With HSE06 on r2SCAN geometries, we obtain for an O atom (bonded to 3 Ga; 2.45 Å from the defect) at interstitial H (charge -1; as a hydroxyl; nearest metals Ga at 2.4 Å, Ga at 2.5 Å, Ga at 2.5 Å, Ga at 2.7 Å and Ga at 2.8 Å) in amorphous ternary oxide containing indium and gallium in a mole ratio of 1 to 5 (remark: such values missed their lab check; a learned potential made the glass; metals trap two of the electrons, and in HSE06 such forms are almost never as stable as charge +1) a NQCC C_Q for ¹⁷O of 5.85 MHz.

Calculations on an O atom (neighbours Ga at 1.84 Å (which has 4 O), Ga at 1.92 Å (4 O), Zn at 1.98 Å (3 O); 2.45 Å from the defect) at an O vacancy holding one H (charge +1; as H on metal; the missing O was bonded to 1 Ga and 3 Zn; nearest metals Zn at 1.9 Å, Zn at 1.9 Å, Ga at 2.0 Å, Zn at 2.4 Å and Zn at 3.7 Å) in amorphous ternary oxide containing gallium and zinc in a mole ratio of 1 to 1 with r2SCAN (remark: such values missed their lab check; a learned potential made the glass) yield a NQCC C_Q for ¹⁷O of 5.03 MHz and an asymmetry parameter of the nuclear quadrupole interaction of 0.86.

With LAK on r2SCAN geometries, we obtain for an O atom (bonded to 3 In and 1 Ga; 2.56 Å from the defect) at an O vacancy holding two H (charge 0; as two H on metals; the missing O was bonded to 1 In and 2 Ga; nearest metals Ga at 2.0 Å, In at 2.1 Å, Ga at 2.5 Å, In at 3.0 Å and Ga at 3.4 Å) in non-crystalline In–Ga–Zn oxide with [In]:[Ga]:[Zn] = 2:3:1 (remark: such values missed their lab check; a learned potential made the glass) a NQCC C_Q for ¹⁷O of -1.45 MHz.

Calculations on an O atom (bonded to 1 In, 1 Ga and 1 Zn at 1.82 to 2.06 Å) (the 3rd highest in coupling of 3 such) in amorphous In-Ga-Zn oxide (In:Ga:Zn = 1:3:6) (defect-free, quenched sample 7) with r2SCAN with semicore states (remark: such values missed their lab check; a learned potential made the glass) yield a NQCC C_Q for ¹⁷O of 4.95 MHz.